Simulation summary

According to DFT (r2SCAN), SnPb4HgSe6 (space group C2) (remark: doubtful: the cell and its end members may not have kept one structure) has an excess enthalpy over a mechanical mixture of C2/m Sn5HgSe6 and C2/m Pb5HgSe6 of 0.286 meV per atom.